Q: What does PET-OMat-S (machine-learned potential) give for ordered K2NaAlAs1.5P0.5 (Cm, #8)?
A: The formation energy per atom is -0.6 eV/atom.

Task: estimate the DFT-r2SCAN result for ordered Zr0.5Ti0.5NbB4 (Cmmm, #65).
Answer: average distance between Ti and its 12 nearest neighbours 2.436 Å

Task: estimate the DFT-PBEsol result for ordered In0.2Ga0.8P (Cm, #8).
Answer: frequency of the lowest Γ-point optical mode (negative values denote imaginary frequencies) 65.49 cm^-1

Q: What does RPBE give for a (11-20) slab of lead silicide (PbSi2) (P3m1, #156) (4.2-Å-thick slab)?
A: The calculated band-gap energy is 0.7 eV.

Task: estimate the PBE+D3(BJ) result for vanadium platinum selenide (VPt2Se6) (C2/m, #12) (remark: doubtful: the cell's symmetry or starting geometry may have kept it from a lower structure).
Answer: DOS within ~0.2 eV of E_F 0.461 states/eV per atom, spin polarization ratio near the Fermi energy 65.71 % and max. atomic spin moment m_s 1.465 μ_B

Q: What does PET-OMAD-S (machine-learned potential) give for indium aluminum nitride (InAl2N3) (Cm, #8)?
A: The formation energy per atom is -1.0 eV/atom.

Q: What does DFT-PBEsol give for neutral V_N in TiHfCN (R3m, #160) (28-atom simulation cell, with respect to the elemental phases)?
A: The ΔE_f is 3.0 eV.

Experiment gives GeO2 (P3121) a band gap of 6.6 eV (hexagonal, quartz type).
Q: What does HSE06@PBE give for alpha-quartz GeO2 (P3_121, #152)?
A: The calculated width of the largest electronic gap close to E_F is 5.297 eV and the calculated energy of the lowest unoccupied state relative to the highest occupied state is 5.297 eV.

Q: What does DFT-HSE06 give for hexagonal-diamond Ge(11-20) surface (P6_3/mmc, #194) (H-capped slab of thickness 12.0 Å)?
A: The CBM depth below vacuum is 3.2 eV.

Task: estimate the DFT (LDA) result for Mn(001) surface (P4_132, #213) (7.4-Å-thick slab) (remark: doubtful).
Answer: DOS within ~0.2 eV of E_F 1.571 states/eV per atom

Task: estimate the DFT (LDA) result for a (100) slab of CoAuPb4 intermetallic (I422, #97) (6.9-Å-thick slab).
Answer: mean distance to the closest neighbouring atom 2.651 Å, vertical distance between the film's topmost and bottommost nuclei 5.358 Å and shortest interatomic distance 2.574 Å

Q: What does r2SCAN+rVV10 give for N substituting for O in HfOTe (P3m1) (11.1% N)?
A: The DOS within ~0.4 eV of E_F is 0.116 states/eV per atom.

Q: What does AM05 give for a (100) slab of zirconium copper silicide (ZrCuSi2) (P4/nmm, #129) (7.3-Å-thick slab)?
A: The WF is 4.1 eV.

Task: estimate the DFT-PBEsol result for cobalt titanium tin oxide (Co2TiSnO6) (R3, #146).
Answer: DOS within ~0.4 eV of E_F 0.557 states/eV per atom, spin polarization ratio near the Fermi energy -97.69 % and max. atomic spin moment m_s 2.540 μ_B

Task: estimate the AM05 result for neutral V_C (next to 3 Si and 1 Ti) in TiSiC2 (P3m1, #156) (32-atom supercell, -1.5% in-plane biaxial strain, (0001)-oriented in the ordered crystal's frame, pure-element reservoirs) (remark: doubtful: it includes the strain energy of another functional's geometry).
Answer: ΔE_f 1.8 eV

Q: What does DFT-r2SCAN give for Ru substituting for Os in Os (P63/mmc) (1 in 36)?
A: The DOS within ~0.4 eV of E_F is 0.569 states/eV per atom.

Task: estimate the r2SCAN0 result for a (010) slab of scandium aluminum gallium nitride (Sc4AlGaN6) (C2/m, #12) (13.8-Å-thick slab).
Answer: calculated band-gap energy 2.6 eV

Task: estimate the HSE06@PBE result for a sheet of Ga2TeSe (R3m) (4 layers) (remark: doubtful).
Answer: CBM depth below vacuum 3.7 eV

Task: estimate the DFT-PBEsol result for a (110) slab of yttrium scandium indium nitride (YScInN3) (I4mm, #107) (9.4-Å-thick slab).
Answer: specific surface energy 1.0 J m-2

Task: estimate the DFT-PBEsol result for Co_Fe (site 3 of 4) in Fe3Ni2 intermetallic (P4/mmm, #123) (16.7% Co-doped).
Answer: DOS within ~0.4 eV of E_F 0.959 states/eV per atom, spin polarization ratio near the Fermi energy -28.32 %, total spin magnetic moment of the cell 16.36 μ_B and max. atomic spin moment m_s 2.504 μ_B

Q: What does DFT-PBEsol give for Ti2TaAlC2 (P63/mmc)?
A: The DOS within ~0.4 eV of E_F is 0.346 states/eV per atom.

Task: estimate the DFT-PBE result for Ce substituting for Si (site 5 of 5) in HfSi5N8 (Pm) (1 in 15).
Answer: cell parameter a 8.051 Å, unit-cell parameter b 3.069 Å, cell parameter along the c axis 7.864 Å, average distance from the impurity site to the 4 nearest atoms 2.163 Å and ΔV_atom/V_atom 3.540 %

Q: What does DFT-PBEsol give for zinc-blende SiGe (F-43m)?
A: The Debye temperature derived from elastic moduli is 450.3 K.

Q: What does DFT-PBE give for the (110) surface of monoclinic Nb6C5 (C2/m) (9.1 Å film)?
A: The specific surface energy is 2.7 J m-2.